an As vacancy near the interface of Al2O3 on cation-terminated In0.5Ga0.5As(001) (4.9 Å into the In0.5Ga0.5As from interface 1, the upper cation-terminated (001) face of In0.5Ga0.5As against Al2O3) was studied in TASK (remark: one site in one model; one charge is only metastable; the defect moves or rebonds away from this site; includes a wider rearrangement of the stack; the same calculation in HSE06 missed its lab check), where its -2/-3 trap level above the In0.5Ga0.5As valence band edge equals 0.97 eV.